Crystal & Symmetry & Theory & Density [g/cm³] & States at Fermi level [per eV per atom] \\
\hline
hexagonal Rh3Tc3CaP4 & P-6m2 & PBEsol & 8.31 & 0.55 \\